{"compound": "MoO2Cl2* → MoOCl2* + O* step on Si-terminated t-MoSi2(112) at a N(CH3)2 precoverage of 4.0 nm⁻²", "system": "1.24 nm² cell", "method": "harmonic transition-state theory on optB88-vdW//rev-vdW-DF2", "remark": "the same calculation in rev-vdW-DF2 missed its lab check on clean surfaces' barriers; the surface itself rearranges; any barrier to entering the layer is left out; may be too fast, as any rise to the separated fragments isn't counted", "log10 of the reactive uptake coefficient at 300 °C, excluding site blocking by the layer": 0.0}
{"compound": "Zn on Si's site near the interface of amorphous SiO2 on amorphous InGaZnO4 (model 2)", "system": "5.7 Å into the amorphous SiO2 from interface 2, at a site bonded to 4 O", "method": "HSE06", "remark": "one site in one model", "net spin moment of the cell at charge -1 [μB]": 1, "nearest-neighbour distance of the Zn atom (Zn–O), q = -1 [Å]": 1.862, "IAO charge of the Zn atom, charge state -1 [e]": 1.55, "largest atomic Hirshfeld spin population, on O, charge state -1 [μB]": 0.47}
{"compound": "amorphous ternary oxide containing indium and zinc in a mole ratio of 1 to 3", "system": "Zn atom (bonded to 4 O; 3.15 Å from the defect) at an O vacancy holding two H (charge 0; as two H on metals; the missing O was bonded to 4 Zn; nearest metals Zn at 1.7 Å, Zn at 2.0 Å, Zn at 2.5 Å, Zn at 3.1 Å and Zn at 3.4 Å)", "method": "r²SCAN", "remark": "such values missed their lab check; a learned potential made the glass; includes a lasting rearrangement of the glass", "⁶⁷Zn C_Q [MHz]": -10.9, "η (EFG)": 0.78}
{"compound": "single N adatom on uncoated InAs(110)", "method": "rev-vdW-DF2", "remark": "the same calculation in r2SCAN+rVV10 missed its lab check on barriers; the adatom is metastable, as it's lower once it enters or rearranges the surface; it may sink or react before it hops", "lowest-barrier direction's hop activation energy [eV]": 0.852}
{"compound": "AlN", "space_group": "P63mc", "system": "cleavage through a sheet of Cd on Al sites in the (10-10) plane, wurtzite structure, 1.62 Cd per nm² or 1 per 4 primitive cells of the plane, neutral cell, cut between atomic planes 1.79 Å apart, with Al and N outermost on both sides", "method": "r²SCAN", "rigid separation energy in the large-separation limit [J m-2]": 5.488}
{"compound": "Rh", "space_group": "No. 225", "system": "randomly distributed substitutional Ge on Rh sites, 12.0 per 100 lattice sites", "method": "LDA on PBEsol geometries", "DOS at EF [states/(eV atom)]": 1.2}
{"compound": "NiSi2", "space_group": "No. 225", "system": "interstitial Co diffusion", "method": "optB86b-vdW on r²SCAN geometries", "remark": "not checked against measurements", "activation energy for migration in three dimensions [eV]": 2.63, "formation energy of the highest transition state for Co migration, referenced to bulk Co [eV]": 2.78, "energy of the true interstitial relative to the lowest-energy configuration, in which it occupies a host site [eV]": 0.47, "migration barrier for purely interstitial diffusion, without occupying a host lattice site [eV]": 5.16}
{"compound": "reaction MoO2(OH)-OMoO2OH + HO2⁻ (aq, Mo-O cleavage, anion O-O bond kept, MoO3 cluster model)", "system": "3 further explicit waters, etchant at 1 mol/L, a path on which the metal first binds the new group", "method": "ωB97M-V/SMD//B3LYP-D4", "remark": "this method missed its lab check; the change with temperature is unreliable; the metal has fewer neighbors than in many solids, so may react far more easily than its film; the metal may hold too few waters; ωB97M-V's barriers on metals are below measured ones; forms with a further bridge, which can be much lower, were left out", "effective activation Gibbs energy at 80 °C (maximum rise above the lowest preceding minimum, reactants included) [kJ mol⁻¹]": 50.5, "log10 of the Eyring rate constant per bond (s⁻¹) at 80 °C and 1 M etchant": 5.4}